With DFT-r2SCAN, we obtain for Mg₃PtSn in C2/m, No. 12 a reflectance at 450 nm of 61 %, a reflectance at 550 nm of 57 %, a reflectance at 633 nm of 57 % and a reflectance at 650 nm of 57 %.
Calculations on Ca₂PdPt₄Ge₃ in P4̄m2, No. 115 with DFT-r2SCAN yield a 4p-projected electron count per Ge site in the occupied bands of 3.0 and a Ge 4p-band center vs. E_F (occupied states) of -4.09 eV.
Calculations on KSrLaCl6 in P-31c with r2SCAN+rVV10 yield a ⟨q_Bader⟩(K) of 0.88 e, a ⟨q_Bader⟩(Sr) of 1.63 e, a ⟨q_Bader⟩(La) of 2.13 e and a ⟨q_Bader⟩(Cl) of -0.77 e.
With r2SCAN+rVV10, we obtain for PaHSBr in R3m, No. 160 a total magnetic moment per atom of 0.2 Bohr magnetons per atom.
With DFT-r2SCAN, we obtain for MoFe2 Laves phase in P63/mmc an ε_2^inter(3 eV) of 20 and an ε_2^inter(5 eV) of 9.1.
With DFT-r2SCAN, we obtain for beta-CdP2 in P43212 a compression modulus of 62 GPa.
Calculations on Mg3Au5 in P4/mmm with DFT-r2SCAN (remark: metallic, and in good metals electrons carry most of the heat) yield a B/G of 4.01, a longitudinal elastic wave velocity (v_l) of 3.32 km s⁻¹, a shear-wave speed c_s of 1.44 km s⁻¹, an average sound velocity of 1.62 km s⁻¹, a Debye temp. of 186 K and a minimum phonon thermal conductivity of 0.51 W/m·K.
With r2SCAN shifted to the HSE06 gap, we obtain for Rb2Cu3PdF12 in R-3m a refractive index in the long-wavelength limit of 1.72, a high-frequency dielectric constant ε_∞ of 2.97, a n at 589 nm of 1.84, a birefringence in the long-wavelength limit of 0.131, a double refraction for 589 nm light of 0.229 and an Abbe's number of 6.1.